DFT results

Y₂Pt₃CuGa₄ in P4̄m2, #115 by DFT-r2SCAN -> reflectance (450 nm) 44 %, reflectance (550 nm) 55 %, reflectance (633 nm) 65 %, reflectance (650 nm) 66 %
Zn₆Ga₅Al in C2/m, #12 by DFT-r2SCAN -> reflectance (450 nm) 85 %, reflectance (550 nm) 80 %, reflectance (633 nm) 79 %, reflectance (650 nm) 79 %
Er₂Rh₃Ge in R3̄m, #166 by DFT-r2SCAN -> reflectance (450 nm) 56 %, reflectance (550 nm) 57 %, reflectance (633 nm) 60 %, reflectance (650 nm) 60 %
Mn₂PdPt in I4/mmm, #139 by DFT-r2SCAN -> reflectance (450 nm) 66 %, reflectance (550 nm) 65 %, reflectance (633 nm) 65 %, reflectance (650 nm) 64 %
Sr₂RhSi in Amm2, #38 by DFT-r2SCAN -> reflectance (450 nm) 53 %, reflectance (550 nm) 49 %, reflectance (633 nm) 52 %, reflectance (650 nm) 52 %
Pd3Ag in Cmmm by DFT-r2SCAN -> reflectance (450 nm) 59 %, reflectance (550 nm) 64 %, reflectance (633 nm) 67 %, reflectance (650 nm) 67 %
Zr4ZnSnC2 in P-6m2 by DFT-r2SCAN -> reflectance (450 nm) 40 %, reflectance (550 nm) 48 %, reflectance (633 nm) 51 %, reflectance (650 nm) 51 %
Sr2PtRhN2 in Pmmm by DFT-r2SCAN -> reflectance (450 nm) 37 %, reflectance (550 nm) 31 %, reflectance (633 nm) 48 %, reflectance (650 nm) 51 %
Y₂Zn₅In in Cmcm, #63 by DFT-r2SCAN -> reflectance (450 nm) 47 %, reflectance (550 nm) 51 %, reflectance (633 nm) 56 %, reflectance (650 nm) 58 %
Ca₂RhB₁₀ in Pbam, #55 by DFT-r2SCAN -> reflectance (450 nm) 35 %, reflectance (550 nm) 41 %, reflectance (633 nm) 39 %, reflectance (650 nm) 38 %
Sc₃Mg₃PtSi₂ in P6̄2m, #189 by DFT-r2SCAN -> reflectance (450 nm) 54 %, reflectance (550 nm) 49 %, reflectance (633 nm) 48 %, reflectance (650 nm) 51 %
AgAu4Zn15 in P4/mmm by DFT-r2SCAN -> reflectance (450 nm) 79 %, reflectance (550 nm) 82 %, reflectance (633 nm) 84 %, reflectance (650 nm) 84 %
Ta₅W₄Pt in P4/mmm, #123 by DFT-r2SCAN -> reflectance (450 nm) 50 %, reflectance (550 nm) 55 %, reflectance (633 nm) 60 %, reflectance (650 nm) 60 %
Ge₅Se₆ in C2/m, #12 by DFT-r2SCAN -> reflectance (450 nm) 55 %, reflectance (550 nm) 56 %, reflectance (633 nm) 55 %, reflectance (650 nm) 55 %
LiAcAgGe2 in I-4m2 by DFT-r2SCAN -> reflectance (450 nm) 42 %, reflectance (550 nm) 40 %, reflectance (633 nm) 41 %, reflectance (650 nm) 42 %
Y₆Mg₂₃Sb in Fm3̄m, #225 by DFT-r2SCAN -> reflectance (450 nm) 68 %, reflectance (550 nm) 65 %, reflectance (633 nm) 64 %, reflectance (650 nm) 63 %